DFT results

compound & case & theory & remark & ΔE_rxn (species adsorbed separately) [eV] \\
\hline
elementary step cyclo[CCH2CHCHCH]* → cyclo[CCHCHCHCH]* + H* on the Hf/N-terminated HfN(100) surface & - & optB88-vdW//rev-vdW-DF2 & not checked against measurements & -1.03 \\
the reaction SiH4* → SiH3* + H* on Ni/Si-terminated NiSi(111) precovered with 1.9 Me-amd per nm² & 1.54 nm² cell, Me-amd: N,N'-dimethylacetamidinate & r2SCAN+rVV10//rev-vdW-DF2 & not checked against measurements; an adsorbed state may be short-lived; the layer rearranges into a higher form than its reference, and a lower one may exist; the search may have missed a lower arrangement of the layer & -1.10 \\